| formula | symmetry | functional | remark | ΔE<sub>f</sub> [eV/atom] |
|---|---|---|---|---|
| MnFe<sub>2</sub>In | Fm-3m | PBEsol | - | 0.26 |
| Ca<sub>2</sub>ScTaO<sub>6</sub> | I4/m | MACE-MPA-0 (machine-learned potential) | - | -3.33 |
| Li<sub>4</sub>CuNCl<sub>2</sub> | Immm | r²SCAN+SOC | - | -1.19 |
| ScAlGa | I4/mmm | HSE06 | doubtful: it includes the strain energy of another functional's geometry | -0.57 |